Simulation summary

## Ca6AgAuSn4 [I4/mmm]
PET-OMat-S (machine-learned potential) results
compression modulus: 37 GPa